Task: estimate the r2SCAN on r2SCAN+rVV10 geometries result for a C atom (bonded to 3 H and C) of intact adsorbed acetic acid on clean (111) surface of platinum (coverage 0.94 × 10¹⁴ cm⁻²).
Answer: atoms-in-molecules (AIM) charge on C in the ground state 0.04 e